trigonal HfTi$_3$MoTe$_{10}$ [P3m1] | r2SCAN+rVV10 (remark: doubtful: it includes the strain energy of another functional's geometry) | E$_{form}$: -0.69 eV per atom
Cs2AgRhF6 [Fm-3m] | PET-MAD-S 1.6 (machine-learned potential) | polycrystalline P-wave velocity: 3.591 km/s | aggregate shear-wave velocity V$_S$: 1.624 km/s | Debye characteristic temperature from elastic data: 210.5 K
trigonal Li$_3$AgSc$_4$Se$_8$ [P$\bar{3}$m1] | PET-OMAD-S (machine-learned potential) | bulk elastic modulus: 52 GPa
Fe3Au2 [P4/mmm] | DFT-r2SCAN | total magnetic moment per atom: 1.85 Bohr magnetons per atom
alpha-PbO2-type tin dioxide [Pbcn] | SOGGA | median optical transition energy: 8.266 eV
trigonal Mn$_2$FePtNi$_2$ [P3m1] | WC | total magnetic moment per atom: 1.91 Bohr magnetons per atom
hexagonal Cs$_3$Cl$_2$Br [P$\bar{6}$m2] | DFT-PBEsol (remark: without LO-TO splitting) | top zone-centre optical mode: 144 cm^-1
monoclinic La$_4$SbP$_2$S [P2/m] | PET-OMAD-S (machine-learned potential) | bulk elastic modulus: 70 GPa
tetragonal HfZr$_2$TiO$_8$ [I4/mmm] | GW (G0W0 from r2SCAN) | computed VBM–CBM gap: 3.08 eV
hexagonal ZnPbTi$_4$N$_2$ [P$\bar{6}$m2], biaxial ε$_∥$ = +1.6%, (0001) plane | DFT-r2SCAN | relative change in the (0001) interplanar spacing: -1.078 %
trigonal Zr$_2$Ni$_{12}$Si$_7$ [P$\bar{3}$] | MACE-MPA-0 (machine-learned potential) | C44: 87.64 GPa | Poisson's ratio from the Hill-averaged bulk and shear moduli: 0.315 | polycrystalline P-wave velocity: 6.072 km/s | aggregate shear-wave velocity V$_S$: 3.156 km/s | Debye characteristic temperature from elastic data: 451.9 K
tetragonal Nb$_3$Pt$_2$ [I4/mmm] | DFT-r2SCAN | E$_{form}$: -0.49 eV per atom
hexagonal lanthanum oxysulfide [P$\bar{3}$m1], -2% axial strain in the [1$\bar{1}$00] direction | MS2 | computed minimum vertical band gap: 3.422 eV
monoclinic C$_6$H$_4$Te$_4$ [P2$_1$/c] | HSE06+D3 | theoretical density: 3.664 g cm⁻³ | average nearest-neighbour interatomic distance: 1.405 Å | a: 14.57 Å | unit-cell parameter b: 4.544 Å | c-axis lattice parameter: 20.05 Å | angle β between the conventional lattice vectors a and c: 126.8 °
cubic YRu [Pm$\bar{3}$m], -0.75% axial strain in the [111] direction | DFT-HSE06 | computed VBM–CBM gap: 0.00 eV
trigonal Pb$_3$SnHg$_2$Te$_6$ [P3m1] | OFR2 | density of electronic states g(E) within roughly 0.4 eV on either side of the Fermi level: 0.317 states/eV per atom
WOBr4 [I4], -0.75% biaxial strain in the (001) plane | B3PW91 | computed VBM–CBM gap: 2.11 eV
orthorhombic SrTaNO$_2$ [Ima2], under biaxial strain of -4.5% in the (001) plane, other dimensions fixed | DFT-r2SCAN | energy relative to the unstrained structure: 96.29 meV/atom | half-trace of the in-plane stress tensor (compression negative): -28.45 GPa
CoPd2PtTe6 [R-3], at 2 GPa | SOGGA | volume: 21.4 Å3/atom
orthorhombic Mo$_2$Co$_3$Si$_4$ [Imm2] | mBEEF | density of electronic states g(E) within roughly 0.2 eV on either side of the Fermi level: 0.732 states/eV per atom
monoclinic C$_3$F$_5$AuClN [P2$_1$/m] | HSE06+D3 | d$_{avg}$ (F site to first-shell neighbours): 1.334 Å
tetragonal Cu$_2$RhCo$_4$Ni [P4/mmm] | DFT-PBEsol | C11: 282.6 GPa | C12: 203.6 GPa | C13: 174.8 GPa | C33: 286.3 GPa | C44: 131.6 GPa | Poisson's ratio from the Hill-averaged bulk and shear moduli: 0.320
tetragonal Sr$_2$Au$_3$AlGe$_4$ [P$\bar{4}$m2] | SevenNet-0 (machine-learned potential) (remark: without LO-TO splitting) | top zone-centre optical mode: 226 cm^-1
orthorhombic bromine [Cmce], 1 GPa | rVV10 (remark: doubtful) | orientationally averaged effective hole mass (harmonic average): 0.344 m_e